TbMg (110)/Ag2BaGeS4 (110); r²SCAN+rVV10 (remark: this method failed a lab check: work of separation); work of separation: 1.96 J/m²